Calculated properties

Langmuir–Hinshelwood step cyclo[CCHCH(O)CH$_2$CH$_2$CH](a) + O(a) → cyclo[CCCH$_2$CH$_2$CH(O)CH](a) + OH(a) over W(110); RPBE//rev-vdW-DF2; E$_{act}$ vs. separately adsorbed reactants: 1.15 eV
the reaction Ru(tmm)(CO)3* + O* → Ru(CH2C(CH)CH2)(CO)3* + OH* on Ru(10-11), tmm: trimethylenemethane; RPBE//rev-vdW-DF2; E$_{act}$ vs. separately adsorbed reactants: 1.43 eV
Si$_2$H$_6$* + I* -> SiH$_3$SiH$_2$* + HI* step on the Si-terminated Mo$_3$Si(110) slab; r2SCAN+rVV10//rev-vdW-DF2 (remark: the same calculation in rev-vdW-DF2 missed its lab check; an adsorbate has partly split); E$_{act}$ vs. separately adsorbed reactants: 1.57 eV
the reaction MoH2Cp2* + H* → MoH2(Cp)* + CpH* on Si-terminated hexagonal MoSi2(10-11); rev-vdW-DF2 (remark: this method missed its lab check; DFT didn't follow the whole path); E$_{act}$ vs. separately adsorbed reactants: 1.28 eV
surface reaction MoF$_6$(ads) + Zn(ads) → MoF$_5$(ads) + ZnF(ads) on Mo(110); r2SCAN+rVV10//rev-vdW-DF2 (remark: the same calculation in rev-vdW-DF2 missed its lab check; an adsorbed state has a lower form, perhaps behind a barrier; only an estimate, as no saddle converged; further bonds break past the saddle); E$_{act}$ vs. separately adsorbed reactants: 0.71 eV
step in which adsorbed Al(C$_2$H$_5$)$_3$ and adsorbed ScBr$_3$ react to give adsorbed Al(C$_2$H$_5$)$_3$Br and adsorbed ScBr$_2$ on Al/Sc-terminated Al$_3$Sc(111); optB88-vdW//rev-vdW-DF2 (remark: the same calculation in rev-vdW-DF2 missed its lab check; the saddle is only one stage's, and another may be higher; DFT didn't follow the whole path); E$_{act}$ vs. separately adsorbed reactants: 1.47 eV
surface reaction CH$_2$C(O)CH$_2$O(ads) + O(ads) → CH$_2$C(O)CHO(ads) + OH(ads) on Cu(111); rev-vdW-DF2 (remark: this method missed its lab check); E$_{act}$ vs. separately adsorbed reactants: 1.12 eV
reaction Ni(acac)2* + H* → Ni(acac)* + Hacac* on Al/Ni-terminated NiAl(110), Hacac: acetylacetone (enol), acac: acetylacetonate; RPBE//rev-vdW-DF2 (remark: only an estimate, as no saddle converged); E$_{act}$ vs. separately adsorbed reactants: 1.06 eV
the reaction Ti(CH3CH(CH2)CH3)I3* + H* → TiI3* + CH3CH(CH3)CH3* on Al-terminated γ-TiAl(110); optB88-vdW//rev-vdW-DF2 (remark: the same calculation in rev-vdW-DF2 missed its lab check; a lower path, on which other bonds change too, may exist); E$_{act}$ vs. separately adsorbed reactants: 1.54 eV
reaction Ir(acac)3* + O* → Ir(acac)2* + CH3C(O)2CHC(CH3)O* on Ir(111), acac: acetylacetonate; optB88-vdW//rev-vdW-DF2 (remark: the same calculation in rev-vdW-DF2 missed its lab check; the path may rise further; the barrier may be far too high, as the path may not begin at the reactant's lowest pose; only an estimate, as no saddle converged); E$_{act}$ vs. separately adsorbed reactants: 1.70 eV
Langmuir–Hinshelwood step SiCH3* + H* → CH4* + Si* on Si-terminated tetragonal WSi2(112); rev-vdW-DF2 (remark: this method missed its lab check); E$_{act}$ vs. separately adsorbed reactants: 2.25 eV
reaction Ni(tmeda)Cl2* + SiI3* → Ni(tmeda)Cl* + SiClI3* on Si-terminated NiSi2(111), tmeda: tetramethylethylenediamine; optB88-vdW//rev-vdW-DF2 (remark: the same calculation in rev-vdW-DF2 missed its lab check; the path may rise further; only an estimate, as no saddle converged); E$_{act}$ vs. separately adsorbed reactants: 0.74 eV
reaction Rh(cod)(Cp)* + O* → Rh(cod)* + cyclo[CH(O)CHCHCHCH]* on Rh(111) precovered with 5.1 O per nm², 1.57 nm² cell, cod: 1,5-cyclooctadiene; RPBE//rev-vdW-DF2 (remark: the path may rise further; only an estimate, as no saddle converged); E$_{act}$ vs. separately adsorbed reactants: 1.11 eV
the reaction tmeda* + O* → CH3N(CH3)CH2CHN(CH3)CH3* + OH* on Co(0001), tmeda: tetramethylethylenediamine; rev-vdW-DF2 (remark: this method missed its lab check; a lower path, on which other bonds change too, may exist); E$_{act}$ vs. separately adsorbed reactants: 1.39 eV
the reaction Al(N(CH3)2)2* + CuCl* → Al(N(CH3)2)2Cl* + Cu* on Al-terminated θ-CuAl2(001); RPBE//rev-vdW-DF2 (remark: the barrier may be too low, as DFT didn't follow the whole path); E$_{act}$ vs. separately adsorbed reactants: 0.45 eV
the reaction Al(CH3CH(CH2)CH3)2* + RhCl(CO)2* → Al(CH3CH(CH2)CH3)2Cl* + Rh(CO)2* on Al/Rh-terminated RhAl(110); RPBE//rev-vdW-DF2; E$_{act}$ vs. separately adsorbed reactants: 0.48 eV